Computed values

rev-vdW-DF2 gives F out-diffusion at the Ru(10-11) surface (1.5 F atoms/nm², from the lowest-energy site at a depth of 2.15–4.3 Å to the lowest-energy site within 2.15 Å below the surface) (remark: not checked against measurements; metastable, as a structure with a displaced host atom lies lower; the saddle leads to a state with a displaced host atom) an overall energy barrier without zero-point correction of 0.63 eV, a barrier zero-point correction ΔZPE of -0.04 eV and a kinetic prefactor (300 °C) of 1e+13 s⁻¹. RPBE//r2SCAN+rVV10 gives the etch step *Zr + *OH + HF(g) + NH3(g) → *Zr-F + H2O(g) + NH3(g) (HF turning OH into H2O, with NH3 as the proton's relay) on hydroxylated monoclinic ZrO2(-111), with 2.3 terminal OH, 2.3 bridging OH and 2.3 H2O per nm² (1.33 nm² cell) (remark: not checked against measurements; a better way to the gas may need less; a higher saddle may lie on the way; the saddle covers only a later part of the step) an overall reaction barrier, taken as the greatest climb from any state to a later one on the energy profile including desorption of 0.76 eV. RPBE on rescaled rev-vdW-DF2 geometries gives O diffusion from a deeper to a shallower site at Si/Ti-terminated TiSi(210) (axes b < c < a, 1.0 O atoms/nm², from its most stable site 2.15 to 4.3 Å deep to that up to 2.15 Å deep) (remark: not checked against measurements) an overall energy barrier without zero-point correction of 0.30 eV. r2SCAN+rVV10 on rescaled rev-vdW-DF2 geometries predicts that inward diffusion of N at the ferromagnetic Ni(111) surface (θ_N = 2.1 atoms/nm², lowest surface minimum → lowest subsurface minimum ≤ 2.15 Å deep) (remark: the same calculation in rev-vdW-DF2 missed its lab check) has an overall energy barrier without zero-point correction of 1.25 eV.